According to TASK, O vacancy with 2 added H atoms near the amorphous SiO2/amorphous InGaZnO4 interface (2.2 Å into the a-InGaZnO4 from interface 1) (remark: one site in one model; a metastable level in HSE06; the passivant doesn't stay bonded at the defect; includes a wider rearrangement of the stack; the same calculation in HSE06 missed its lab check) has a (+3/+2) charge transition level above the VBM of amorphous InGaZnO4 of 1.13 eV.
At the HISS level, O vacancy with 2 added H atoms near the amorphous Al2O3/amorphous InGaZnO4 interface (0.7 Å into the a-InGaZnO4 from interface 2) (remark: one site in one model; one charge is only metastable; the glass itself may hold the carrier; the same calculation in HSE06 missed its lab check) shows a (+2/0) charge transition level above the VBM of amorphous InGaZnO4 of 3.99 eV.